DFT results

S1 Sn4 Te3 [Pmn21] by r2SCAN+rVV10 shifted to the HSE06 gap -> calculated absorption onset energy minus bandgap 0.05 eV, direct-transition absorption onset at α = 10 × 10⁴ cm⁻¹ 0.85 eV, direct optical absorption coefficient α at λ = 589 nm 100 per μm, ideal solar cell efficiency for a 0.5 μm thick absorber with direct absorption only 4.4 %
N1 Sb1 Se1 [P21/c] by r2SCAN+rVV10 shifted to the HSE06 gap -> calculated absorption onset energy minus bandgap 0.34 eV, direct-transition absorption onset at α = 10 × 10⁴ cm⁻¹ 2.48 eV, direct optical absorption coefficient α at λ = 589 nm 0.00 per μm, ideal solar cell efficiency for a 0.5 μm thick absorber with direct absorption only 15.5 %